{"formula": "EuGdCuO4", "sg": "I4mm", "xc": "r²SCAN+U+rVV10", "largest local moment [Bohr magnetons]": 6.84, "spontaneous magnetization [T]": 0.00, "ferromagnetic stabilization energy relative to the lowest competing magnetic order [meV per magnetic atom]": -59}
{"formula": "La6Ir3Zn", "sg": "P2_1/m", "xc": "DFT-r2SCAN", "E_form [eV/atom]": -0.6}
{"formula": "FeRu(201)", "sg": "Pm-3m", "xc": "DFT-r2SCAN", "E_surf [J m⁻²]": 2.8}
{"formula": "Ti5VRh6", "sg": "P4/mmm", "xc": "DFT-r2SCAN", "net spin moment [Bohr magnetons per atom]": 0.0}
{"formula": "ordered CdTe0.5S0.5", "sg": "P-4m2", "xc": "r²SCAN+rVV10", "elongation ratio of the Wulff shape": 1, "equilibrium crystal shape (ECS) flatness": 1.02, "fractional area of the dominant set of symmetry-equivalent faces on the Wulff polyhedron [%]": 66, "⟨γ⟩_Wulff [J m⁻²]": 0.413, "E_f of a 5 nm nanoparticle [eV/atom]": -0.513, "Wulff crystal sphericity": 0.92}
{"formula": "pyrochlore Gd2Ru2O7(110)", "xc": "DFT-r2SCAN", "electron work function [eV]": 4.2}
{"formula": "Al31Ge16BS16", "sg": "P2", "xc": "r²SCANh", "calculated band gap [eV]": 1.9}
{"formula": "ordered AlAs0.5P0.5", "sg": "P-4m2", "case": "Fe in an interstitial position", "xc": "the study of a defect (r²SCAN, against HSE06's band edges)", "E_f(defect) at EF = (EV + EC)/2 for the most favorable chemical potentials [eV]": 1.87, "energy to form the interstitial from its elemental reservoir at a mid-gap Fermi level [eV]": 1.81}
{"formula": "Zn7Rh(O2)8", "sg": "P-1", "xc": "DFT-HSE06", "calculated band gap [eV]": 2.5}
{"formula": "LaPdBi", "sg": "F-43m", "case": "(310) surface", "xc": "DFT-r2SCAN", "E_surf [J m⁻²]": 0.9}
{"formula": "(SeF6)11(TeF6)", "sg": "P-3", "xc": "optB86b-vdW", "E_form [eV/atom]": -1.7}
{"formula": "BaLaTe4(100)", "sg": "C2/m", "xc": "DFT-r2SCAN", "electron work function [eV]": 4.6}
{"formula": "Au2Ga2Sb(10-11)", "sg": "P-3m1", "xc": "DFT-r2SCAN", "remark": "perhaps lowered by a distortion", "E_surf [J m⁻²]": 0.3}
{"formula": "VIr31", "sg": "Pm-3m", "case": "nonmagnetic calculation", "xc": "DFT-r2SCAN", "ρ_calc [g/cc]": 22.02, "E_coh [eV/atom]": 7.10, "DOS at EF [per eV per atom]": 0.929}
{"formula": "dhcp La", "sg": "P63/mmc", "case": "(10-11) surface", "xc": "r²SCAN+rVV10", "E_surf [J m⁻²]": 0.9}
{"formula": "Zr2V2FeCo", "sg": "Amm2", "xc": "DFT-r2SCAN", "G-modulus [GPa]": 45, "modulus of elasticity [GPa]": 121}